* Ga5InN5Sb [P3m1, trigonal], neutral Ga-site vacancy (site 5 of 5), 36-site supercell, all Δμ = 0 relative to the elemental phases: r²SCAN formation energy 6.23 eV
* LaSi2TaO8 [I-4, tetragonal], neutral Si interstitial, 24-site supercell, all Δμ = 0 relative to the elemental phases: r2SCAN+rVV10 formation energy 4.06 eV
* Rb2P3 [Fmmm, orthorhombic], neutral P-site vacancy (site 1 of 2), P-rich limit, 30-atom supercell: r2SCAN+D3(BJ) formation energy 1.48 eV
* SnZnNb14 [P4/mmm, tetragonal], neutral Nb-site vacancy (site 1 of 5), 32-site supercell, all Δμ = 0 relative to the elemental phases: HSE (remark: doubtful: it includes the strain energy of another functional's geometry) formation energy 2.09 eV
* CuNaRbP [P21/m, monoclinic], neutral P-site vacancy, 32-site supercell, all Δμ = 0 relative to the elemental phases: GGA-PBEsol formation energy 3.24 eV
* AlPdCaSi2 [I-4m2, tetragonal], neutral Si-site vacancy, 45-site supercell, all Δμ = 0 relative to the elemental phases: GGA-PBEsol formation energy 1.11 eV
* OsRb2O2F4 [C2/m, monoclinic], neutral Os-site vacancy, 36-site supercell, all Δμ = 0 relative to the elemental phases: GGA-PBEsol (remark: doubtful) formation energy 6.47 eV
* InBi2Se4Cl [C2/m, monoclinic], neutral Bi-site vacancy, 24-site supercell, all Δμ = 0 relative to the elemental phases: rVV10+SOC (remark: doubtful: it includes the strain energy of another functional's geometry) formation energy 2.81 eV
* Sn3Ge4Si5 [Pm, monoclinic], neutral Si-site vacancy (site 5 of 5), 24-site supercell, all Δμ = 0 relative to the elemental phases: WC (remark: doubtful: it includes the strain energy of another functional's geometry) formation energy 1.36 eV
* In7P3As4 [Imm2, orthorhombic], neutral H interstitial, 28-site supercell, all Δμ = 0 relative to the elemental phases: HSE (remark: doubtful: it includes the strain energy of another functional's geometry) formation energy 1.83 eV
* AuPdCs2O4 [Amm2, orthorhombic], neutral Pd interstitial, 32-site supercell, all Δμ = 0 relative to the elemental phases: GGA-PBEsol formation energy 0.70 eV
* sudovikovite (platinum diselenide), neutral N interstitial, Se-rich limit, 27-atom supercell: r2SCAN+D3(BJ)-ATM formation energy 3.11 eV
* SrLaAsS [R3m], neutral La vacancy, 28-atom cell, from the pure elements: SevenNet-0+D3(BJ) (machine-learned potential) formation energy 5.75 eV
* Al3AuNiPdHf3 [P3, trigonal], neutral Hf antisite on the Al site, 27-site supercell, all Δμ = 0 relative to the elemental phases: HSE (remark: doubtful: it includes the strain energy of another functional's geometry) formation energy 1.72 eV
* α-cristobalite germanium dioxide [P41212, tetragonal], neutral O interstitial, O-rich limit, 24-atom supercell: HSE formation energy 1.91 eV
* SnSi7C2Ge6 [Imm2], neutral Cu interstitial, 32-atom cell, from the pure elements: r²SCAN formation energy 0.12 eV
* KMgAgSe2 [Cmme], neutral K-on-Ag antisite, 30-atom cell, from the pure elements: PET-MAD-S 1.6 (machine-learned potential) formation energy -1.29 eV
* TlPdLa [P31m, trigonal], neutral N interstitial, 27-site supercell, all Δμ = 0 relative to the elemental phases: rev-vdW-DF2 (remark: doubtful: it includes the strain energy of another functional's geometry) formation energy -0.59 eV
* Zn5Se3Te2 [R3m], neutral Te interstitial, 40-atom cell, from the pure elements: GGA-PBEsol formation energy 2.68 eV
* Al5TaTi4 [P2/m, monoclinic], neutral Ti antisite on the Al site (site 1 of 3), 30-site supercell, all Δμ = 0 relative to the elemental phases: r2SCAN+SOC (remark: doubtful: it includes the strain energy of another functional's geometry) formation energy 1.00 eV
* Al7Ba2Ge [P-4m2, tetragonal], neutral Al-site vacancy (site 4 of 5), 40-site supercell, all Δμ = 0 relative to the elemental phases: r2SCAN+SOC formation energy 1.15 eV
* Ca2H3Br [P-3m1, trigonal], neutral Br-site vacancy, 54-site supercell, all Δμ = 0 relative to the elemental phases: GGA-PBEsol formation energy 4.12 eV
* Al4InP4Sb [R3m, rhombohedral], neutral P-site vacancy (site 1 of 4), 40-site supercell, all Δμ = 0 relative to the elemental phases: r2SCAN+D3(BJ)-ATM formation energy 2.76 eV
* Ti2Hf2SSe7 [P3m1, trigonal], neutral Ti antisite on the Hf site (next to 3 S and 3 Se), 36-site supercell, all Δμ = 0 relative to the elemental phases: r2SCAN+rVV10 (remark: doubtful: it includes the strain energy of another functional's geometry) formation energy 0.87 eV